Calculated properties

When gold diffusing interstitially in zinc-blende BAs (q=+1) is calculated with DFT-r2SCAN (remark: this method missed its lab check), the E_m (3D) is 0.68 eV. When Cr on Ge's site in BaAg2GeSe4 (space group I222) is calculated with DFT-HSE06 (remark: further charges may be stable), the double acceptor level (-1/-2) above E_v is 0.64 eV and the double acceptor level (-1/-2) below E_c is 0.28 eV. We ran r2SCAN with HSE06 band edges on Sn on Bi's site in Sr2Bi2O7 (space group Imma) (site 4d at 0.25 0.25 0.75) and found that its zero-phonon energy for electron capture at a centre of charge 0 is 1.00 eV, its Franck-Condon shift d_FC for capture of an electron by a center of charge 0 is 0.68 eV, its mean energy of the phonons coupled to electron capture by a center of charge 0 is 42 meV, its Huang–Rhys factor S (lower bound, electron capture, q = 0) is 16.0 and its classical CC-diagram barrier to nonradiative electron trapping by a defect of charge 0 is 0.04 eV. We ran r2SCAN+rVV10 on the (010) surface of SrLaBi2S6 (space group P21/c) (ending in S over S (out of BiS), Bi (out of BiS) and S) and found that its outward shift δz of outer S atoms with respect to mid-slab is 0.05 Å. We ran r2SCAN with HSE06 band edges on Te vacancy in Zn8TeSe7 (space group F-43m) (in the growth that favours it most) (remark: further charges may be stable) and found that its E_f(q = +2, E_F = E_VBM) is -0.31 eV and its E_f(q = 0, E_F = E_VBM) is 1.96 eV. When the (20-1) Ni₂FeSe₄ surface (space group No. 12) (outermost layer Se, subsurface Ni) is calculated with DFT-r2SCAN, the specific surface energy is 0.28 J/m². We ran r2SCAN with HSE06 band edges on a vacant sulfur site (Va_S) in stephanite (Ag₅SbS₄) (site 4a at 0 0.03 0.65, in the growth that favours it most) (remark: further charges may be stable; From another starting structure this defect rearranged the whole cell, so a lower form exists, its energies are upper limits, and its levels may be wrong) and found that its defect formation energy with E_F halfway between the VBM and CBM is 0.93 eV. We ran DFT-r2SCAN on an indium–hydrogen defect pair (In_Sn–Hᵢ) in rutile SnO₂ (space group No. 136) and found that its E_b ((In_Sn-Hᵢ)× from In_Sn′ + Hᵢ•, energy released on pairing) is 0.63 eV. We ran r2SCAN+rVV10 with HSE06 band edges on selenium substituting for arsenic (Se_As) in anorpiment (As₂S₃) (space group No. 2) (site 2i at 0.06 0.14 0.33) and found that its zero-phonon energy for electron capture at a centre of charge 0 is 1.40 eV, its Franck-Condon shift d_FC for capture of an electron by a center of charge 0 is 0.61 eV, its mean energy of the phonons coupled to electron capture by a center of charge 0 is 22 meV, its classical CC-diagram barrier to nonradiative electron trapping by a defect of charge 0 is 0.25 eV, its PL peak position for radiative electron capture by the 0 charge state is 0.79 eV and its spectral width of the emission at T = 300 K (e⁻ capture, initial q = 0) is 0.43 eV. When silicon diffusing interstitially in rhombohedral LaAlO₃ (q=0) is calculated with DFT-r2SCAN (remark: r2SCAN's barrier changed by -0.34 eV from the smaller supercell to the larger, so it may not be converged in the cell's size), the E_m (3D) is 1.35 eV. We ran r2SCAN with HSE06 band edges on N on S's site in CuAlS2 (space group P-4m2) (remark: further charges may be stable) and found that its acceptor level (0/-1) above E_v is 0.83 eV and its acceptor level (0/-1) below E_c is 1.93 eV. When the (011) LaGe₅ surface (space group No. 71) (outermost layer half a layer of La, subsurface Ge) is calculated with DFT-r2SCAN, the direction-averaged surface stress (tensile positive) is 0.4 N/m.